First-principles data

Calculations on Ba1 O3 Se1 in P21/m with r²SCAN yield a conduction-band effective mass of 1.40 m_0.
With r²SCAN, we obtain for F6 Fr2 Ga1 Rb1 in Fm-3m a conduction-band effective mass of 0.40 m_0.
With r²SCAN, we obtain for Bi1 K1 La1 Na1 O5 in P4/nmm a conduction-band effective mass of 0.52 m_0.
Calculations on Cl2 S2 Sr3 in C2/m with r2SCAN+rVV10 yield a conduction-band effective mass of 0.64 m_0.
With r2SCAN+rVV10, we obtain for K2 Sc2 Te6 Zr1 in C2/m a conduction-band effective mass of 0.68 m_0.
Calculations on Br4 Pd4 Te3 in P-1 with r2SCAN+rVV10 yield a conduction-band effective mass of 0.70 m_0.
With r2SCAN+rVV10, we obtain for Br1 Cl3 Cs4 in Pm-3m a conduction-band effective mass of 0.41 m_0.
With r²SCAN, we obtain for Cu1 Ga1 S4 Sn1 in I-4 a conduction-band effective mass of 0.26 m_0.
With r²SCAN, we obtain for Ag1 Bi1 Cd1 F6 in P-6 a conduction-band effective mass of 1.10 m_0.
With r²SCAN, we obtain for Mg1 O6 Ta2 in P321 a conduction-band effective mass of 2.30 m_0.
Calculations on C10H18O10Sr in P-1 with r2SCAN+rVV10 yield a conduction-band effective mass of 16.00 m_0.
Calculations on SmMoO4 in C2/c with r2SCAN+U yield a conduction-band effective mass of 1.20 m_0.
Calculations on Cd1 F8 Mn2 Sr1 in Cmmm with r2SCAN+U yield a conduction-band effective mass of 0.57 m_0.
With r2SCAN+U, we obtain for K5CrO4F2 in Amm2 a conduction-band effective mass of 7.60 m_0.
Calculations on Al2Sn2S5 in Pna21 with r²SCAN yield a conduction-band effective mass of 0.71 m_0.
With r²SCAN, we obtain for Ca1 La2 N6 Ta2 in I4/mmm a conduction-band effective mass of 0.22 m_0.
Calculations on Fe1 Ga1 H6 Na1 in P312 with r²SCAN yield a conduction-band effective mass of 1.10 m_0.
Calculations on As1 Mn2 Na1 O6 in R3 with r2SCAN+U yield a conduction-band effective mass of 4.00 m_0.
Calculations on Li2Pb3PaS6 in C2/m with r²SCAN yield a conduction-band effective mass of 1.40 m_0.
Experimentally, Ag2S (β) has an electron mass of 0.23 m_e. Calculations on Ag2S in Ama2 with r²SCAN yield a conduction-band effective mass of 0.46 m_0.
Calculations on H4 S1 Sm2 in R-3m with r²SCAN yield a conduction-band effective mass of 0.51 m_0.
With r2SCAN+rVV10, we obtain for CsBi2Cl7 in Cmmm a conduction-band effective mass of 0.25 m_0.
Calculations on Bi1 C1 Li2 O7 P1 in P21 with r²SCAN yield a conduction-band effective mass of 6.70 m_0.
Calculations on La2AuScTe5 in Cmc21 with r2SCAN+rVV10 yield a conduction-band effective mass of 0.58 m_0.